Calculations on the (11-20) surface of LiGeSi in R3m (11.6 Å film) with GGA-PBE yield a surface energy of 0.82 J/m^2.

With GGA-PBE, we obtain for Ni3Te2 (010) in P2_1/m (11.5 Å thick film) a surface energy of 0.74 J/m^2.

With GGA-PBE, we obtain for ordered NaCl0.5Br0.5 (11-20) in R-3m (10.4 Å thick film) a surface energy of 0.28 J/m^2.

With GGA-PBEsol, we obtain for Nb2O5 (010) in Pmmn (12.9 Å thick film) a surface energy of 0.72 J/m^2.

Calculations on InGaAlP3 (010) in Imm2 (7.9 Å thick film) with DFT-LDA (remark: doubtful: it includes the strain energy of another functional's geometry) yield a surface energy of 0.93 J/m^2.

Calculations on α-Fe (001) (4.2 Å thick film) with GGA-PBEsol yield a surface energy of 2.96 J/m^2. In experiments on Fe (δ, Im-3m), the mean surface energy is 2.22 J/m² (high temperature, printed temperature unit doubtful).

Calculations on ordered In0.5Al0.5P0.5As0.5 (11-20) in R3m (6.1 Å thick film) with PBE+rVV10L (remark: doubtful: it includes the strain energy of another functional's geometry) yield a surface energy of 0.72 J/m^2.

Calculations on the (10-11) surface of Ni2Cu3 in R-3m (6.5 Å film) with MEAM (force field) yield a surface energy of 1.58 J/m^2.

With GGA-PBEsol, we obtain for the (010) surface of TaNbAsP in Imm2 (3.4 Å film) (remark: doubtful: it includes the strain energy of another functional's geometry) a surface energy of 2.08 J/m^2.

With WC, we obtain for L12 Mg3Sn (111) (10.3 Å thick film) (remark: doubtful: it includes the strain energy of another functional's geometry) a surface energy of 0.60 J/m^2.

Calculations on ZrNiSi2 (100) in Pmn2_1 (3.8 Å thick film) with GGA-PBEsol yield a surface energy of 1.71 J/m^2.

Calculations on the (010) surface of HfO2 in Pca21 (15.1 Å film) with GGA-PBEsol (remark: doubtful: it includes the strain energy of another functional's geometry) yield a surface energy of 1.94 J/m^2.

With DFT-LDA, we obtain for the (100) surface of ReGe2 in C2/m (16.0 Å film) (remark: doubtful: it includes the strain energy of another functional's geometry) a surface energy of 1.87 J/m^2.

With GGA-PBE, we obtain for AgSnTeSe (11-20) in R3m (8.4 Å thick film) a surface energy of 0.25 J/m^2.

Calculations on B1 HfC (001) (9.3 Å thick film) with RPBE (remark: doubtful: it includes the strain energy of another functional's geometry) yield a surface energy of 1.65 J/m^2. As measured, HfC (phase not stated) has a mean surface energy of 1.825 J/m² (1773 K, multiphase equilibrium).

Calculations on the (10-10) surface of NiAs-type CrSb in P63/mmc (13.7 Å film) with DFT-LDA (remark: doubtful: it includes the strain energy of another functional's geometry) yield a surface energy of 1.26 J/m^2.

Calculations on B2 RuAl (110) (8.5 Å thick film) with PET-MAD-S 1.6 (machine-learned potential) yield a surface energy of 2.43 J/m^2.

With GGA-PBE, we obtain for BeZnSe2 (11-20) in P3m1 (3.9 Å thick film) a surface energy of 0.20 J/m^2.

With PET-MAD-S 1.6+D3(BJ) (machine-learned potential), we obtain for the (110) surface of AgAlTe2 in I-42d (8.8 Å film) a surface energy of 0.46 J/m^2.

Calculations on Co2HfSi2 (100) in I4/mmm (7.4 Å thick film) with GGA-PBE yield a surface energy of 2.67 J/m^2.

With PET-OMat-S (machine-learned potential), we obtain for ZrSi2-type HfGe2 (001) (3.8 Å thick film) a surface energy of 1.17 J/m^2.

Calculations on the (11-20) surface of GaBSb2 in P3m1 (6.0 Å film) with optB88-vdW (remark: doubtful: it includes the strain energy of another functional's geometry) yield a surface energy of 0.42 J/m^2.

With MACE-MPA-0 (machine-learned potential), we obtain for CdSb (010) in Pbca (4.1 Å thick film) a surface energy of 0.26 J/m^2.

With r²SCAN, we obtain for CaPd2As2 (100) in I4/mmm (8.6 Å thick film) (remark: doubtful: it includes the strain energy of another functional's geometry) a surface energy of 0.88 J/m^2.